Calculated properties

V_O defect in amorphous InGaZnO₄ generated with a cooling rate of 3 K/ps (168-atom sample no. 1) was studied in HISS + transition-state theory with r2SCAN prefactors (remark: a learned potential made the glass; not checked against measurements; the highest saddle's energy is only estimated), where its log10 D (cm²/s) at 100 °C, q = +2 equals -24.1, its log10 D (cm²/s) at 200 °C, q = +2 equals -19.0, its log10 D (cm²/s) at 300 °C, q = +2 equals -15.6 and its log10 D (cm²/s) at 400 °C, q = +2 equals -13.3.